crystal; space group; case; functional; remark; electron effective mass [mₑ]
Al3InBP5; Cm; -; SCAN; -; 0.44
Ba2CaTe3; P-3m1; -; DFT (r2SCAN); -; 0.38
CrLi3H6; C2/m; -; GAM; -; 1.11
Na2CsSbSe4; I-42m; +1.6% [100] uniaxial strain; hybrid DFT (HSE06); -; 0.80
Rb2GeSb2; Ibam; -; DFT (r2SCAN); -; 1.43
TiCdSO6; P-31c; -; mBJ; -; 1.68
IrNbPb2O6; Fm-3m; same cell size and shape as Ba2NbIrO6; HLE17; doubtful; 0.39
tungsten diselenide (WSe2); P-6m2; at p = 2 GPa; r2SCAN+rVV10; -; 0.48
GaInSSe; Pmn2_1; under biaxial strain of +1% in the (001) plane; DFT-PBEsol; doubtful: it relaxed to a cell whose proportions differ from the given one's by over 8%; 0.22
C10H8BrN3O2; P2_1/m; under biaxial strain of -1% in the (001) plane; HSE06+D3(BJ); doubtful; 7.85
CaSiF6; R-3; -; hybrid DFT (HSE06); doubtful: it relaxed to a cell whose proportions differ from the given one's by over 8%; 0.61
HgLi2SiS3Se; Cc; -; vdW-DF-C09; -; 0.19